NiCuAl2 (Fm-3m) / DFT (r2SCAN) / magnetic moment 0.00 μB per atom
MgPtBi (F-43m, #216) / r²SCAN+rVV10 / magnetic moment 0.00 μB per atom
SrGd2B2N4 (Immm, #71) / DFT (r2SCAN) / magnetic moment 0.00 μB per atom
molybdenum(IV) selenide (P-6m2, #187) / HSE06+D3 / magnetic moment 0.00 μB per atom
Na3In4Te8 (P422, #89) / r²SCAN+rVV10 / magnetic moment 0.00 μB per atom
boron nitride (P-6m2, #187) / hybrid DFT (HSE06) / magnetic moment 0.00 μB per atom
TlNdO2 (Fd-3m, #227) / r²SCAN+rVV10 (remark: 4f moments left out) / magnetic moment 0.00 μB per atom
NiAsP (Cc, #9) / DFT (r2SCAN) / magnetic moment 0.00 μB per atom
C54 niobium disilicide (Fddd, #70) / r²SCAN+rVV10 / magnetic moment 0.00 μB per atom
KTlSe (P4/nmm, #129) / hybrid DFT (HSE06) / magnetic moment 0.00 μB per atom
BaCo2Al9 (P6/mmm) / DFT (r2SCAN) / magnetic moment 0.00 μB per atom
Tl2CdZrS4 (C2/c, #15) / DFT (r2SCAN) / magnetic moment 0.00 μB per atom